Computed values

When Cd4Se3Te in Cm is calculated with DFT (PBEsol), the lowest zone-center optical phonon frequency (negative if imaginary) is 28.89 1/cm. When intermetallic Hg2Pd3 in C2/m (on the lattice of Hg2Ag3) is calculated with DFT (r2SCAN), the lowest zone-center optical phonon frequency (negative if imaginary) is 44.95 1/cm.